Computed values

crystal & space group & system & theory & remark & result \\
\hline
diamond cubic Si & Fd-3m & interstitial Sc, charge +2, spin 1/2, about C3v symmetry & DD-PBE0 on HSE06 geometries & - & total spin population on the Sc atoms 0.29 electrons; total spin population on the Si atoms 0.71 electrons \\
gas-phase oxidative addition MoCp(CO)(NO) + HCl → MoHCpCl(CO)(NO) & - & - & r2SCAN-D4//ωB97X-D3(BJ) (ωB97X-V for some structures) & the same calculation in ωB97M-V missed its lab check on activation energies & enthalpy barrier at 298 K with respect to the free reactants on the singlet potential energy surface -70.7 kJ/mol \\
monoclinic HfO2(001) on amorphous SiO2 & - & O vacancy (charge -1; spin moment 1 μB; 1.5 Å into the monoclinic HfO2 from the interface; nearest its centre are Hf at 1.9 Å, Hf at 2.1 Å and Hf at 2.3 Å) in a stack & PBEsol on HSE06 geometries & atoms' shifts narrowly missed their lab check; one small model of the interface & defect-induced initial-state Hf 4f CLS of a single atom at 1.9 Å from the centre of the defect -0.87 eV; defect-induced initial-state Hf 4f CLS of a single atom at 2.1 Å from the centre of the defect -0.29 eV; defect-induced initial-state Hf 4f CLS of a single atom at 2.3 Å from the centre of the defect -0.63 eV; defect-induced O 1s core-level binding energy shift (initial-state approximation, mean of 2 atoms at 2.6 Å from the defect centre) -0.16 eV; defect-induced initial-state O 1s CLS of a single atom at 2.9 Å from the centre of the defect -0.17 eV; defect-induced O 1s core-level binding energy shift (initial-state approximation, mean of 2 atoms at 3.0 Å from the defect centre) -0.21 eV \\
H-covered GaN(0001), with one Si atom in the nearest like top site that isn't bonded to the site & - & reaction H* + H* → H2(g) (recombinative desorption) at two neighbouring top atoms (Ga-H and Ga-H), H on three top atoms in four, 1.05 nm² cell & r2SCAN+rVV10 & - & zero-point energy correction to the activation energy -0.04 eV \\
a-InGaZnO (In:Ga:Zn = 2:1:1) & - & O atom (bonded to 1 In, 1 Ga and 1 Zn; 2.92 Å from the defect) at interstitial H (charge +1; as a hydroxyl; nearest metals Zn at 2.5 Å, In at 2.5 Å, In at 2.6 Å, Ga at 2.7 Å and In at 3.1 Å) & r2SCAN & not checked against measurements; a learned potential made the glass; without the cell's charged background, about 0.2 eV higher per unit of positive charge; with the core hole its sign may differ & ΔEB(O 1s, initial state) with respect to the pristine-film O average 0.11 eV; initial-state O 1s core-level binding energy shift relative to the same atom in the defect-free structure 0.23 eV \\
clean (2×2)-reconstructed GaN(0001) with gallium adatoms & - & neutral Ca atom on Ga's site, 1.05 nm² cell & r2SCAN+rVV10 & this method missed its lab check; includes a rearrangement of the surface; the polar slab has an unscreened field & segregation energy from the fifth atomic layer to the top atomic layer (a site that bears an adatom) (negative if favourable) -1.41 eV; segregation energy from the fifth atomic layer to the top atomic layer (a threefold site) (negative if favourable) -2.04 eV; relative energy of the impurity in the third vs. the fifth atomic layer (negative if the third is more stable) -0.02 eV \\
magnesium oxide & - & oxygen divacancy, charge +1, spin 1/2, about D2h symmetry, nucleus: O with 6 Mg at 2.09 to 2.13 Å, 2.09 Å from the atom with the most spin, mean of 2 alike & r2SCAN on HSE06 geometries & in a test radical the isotropic part was over 25% off the all-electron value & isotropic part of the ¹⁷O hyperfine tensor -13.2 MHz; ¹⁷O dipolar hyperfine coupling T (A∥ = a_iso + 2T) -2.62 MHz \\
gaseous Cu(acac) & - & name: (acetylacetonato)copper & binary-encounter-Bethe (BEB) theory on Hartree-Fock orbitals with an ωB97M-V threshold & not checked against measurements; its ionization threshold is unsure; Hartree-Fock's electronic state may differ from DFT's & electron-impact TICS at 10 eV 0.366 Å²; electron-impact TICS at 12 eV 0.829 Å²; electron-impact TICS at 15 eV 1.81 Å²; electron-impact TICS at 20 eV 4.64 Å²; electron-impact TICS at 30 eV 9.44 Å²; electron-impact TICS at 50 eV 14.2 Å² \\